First-principles data

Within rev-vdW-DF2, an ordered monolayer of the phosphonic acid C12H27O3P (R-PO(OH)2 → RPO3H* + ½ H2, R = dodecyl) on clean titanium (0001) surface (4.49 × 10¹⁴ molecules/cm², 1 per cell) (remark: r2SCAN+rVV10's magnetism here may be an artefact; without spin, though the layer may be magnetic) is found to have a number of tail bonds in the gauche conformation of 0 per cell, an average number of bonds anchoring the adsorbate to the surface of 4 per molecule and an average O–Ti bond length (molecule–surface) of 2.18 Å. Within RPBE, atomic silicon adsorbed on the Si-terminated (110) surface of ZrSi₂ in the C49 structure (surface atoms displaced to the lowest-energy structure found in the as-cut cell) (remark: not checked against measurements; its lowest form is Si vacancy plus 2 × Si adatom; may not be converged with the cell's size; this form of the face wouldn't be stable in equilibrium) is found to have an E_f^eff at 300 °C (relative to stoichiometric bulk) of -0.54 eV.